{"compound": "amorphous InGaZnO4 quenched at 270 K/ps", "system": "Zn atom (neighbours O at 1.86, 1.88 and 1.89 Å; nearest metal Zn at 3.09 Å; 2.22 Å from the defect) at an O vacancy (charge +2; the missing O was bonded to 1 Ga and 2 Zn; nearest metals Zn at 2.2 Å, Zn at 2.4 Å, Ga at 2.5 Å, Ga at 2.7 Å and Ga at 2.7 Å)", "method": "r²SCAN", "remark": "such values missed their lab check; a learned potential made the glass; includes a lasting rearrangement of the glass", "⁶⁷Zn NQCC (C_Q) [MHz]": 59.6, "ηQ": 0.06}